BiGaO3 (space group R3c); DFT-r2SCAN; mass density: 8.95 g/cm³; energy relative to the most stable decomposition products: 51 meV atom⁻¹; cohesive energy (E$_{coh}$): 4.38 eV per atom
ZnAl (space group P4/mmm); DFT-r2SCAN; mass density: 5.01 g/cm³; energy relative to the most stable decomposition products: 45 meV atom⁻¹; cohesive energy (E$_{coh}$): 2.49 eV per atom; DOS(E$_F$): 0.30 per eV per atom
Na$_6$SnSb (space group P-6m2); DFT-r2SCAN; mass density: 2.61 g/cm³; energy relative to the most stable decomposition products: 34 meV atom⁻¹; cohesive energy (E$_{coh}$): 1.90 eV per atom; DOS(E$_F$): 0.38 per eV per atom
alpha-strontium uranate; DFT-r2SCAN; mass density: 7.86 g/cm³; cohesive energy (E$_{coh}$): 6.55 eV per atom
Sc$_2$HfSe$_4$ (space group Cmmm); DFT-PBEsol; mass density: 6.44 g/cm³; DOS(E$_F$): 0.43 per eV per atom
RbAgCrO$_4$ (space group Cmcm); r²SCAN+rVV10; mass density: 4.63 g/cm³; energy relative to the most stable decomposition products: 38 meV atom⁻¹; cohesive energy (E$_{coh}$): 4.39 eV per atom
La2Ga2Te (space group P63/mmc); r²SCAN+rVV10; mass density: 6.46 g/cm³; energy relative to the most stable decomposition products: 19 meV atom⁻¹; cohesive energy (E$_{coh}$): 4.67 eV per atom; DOS(E$_F$): 0.19 per eV per atom
NaCuCO$_3$ (space group Ibca); r²SCAN+rVV10; mass density: 3.68 g/cm³; energy relative to the most stable decomposition products: 25 meV atom⁻¹; cohesive energy (E$_{coh}$): 5.04 eV per atom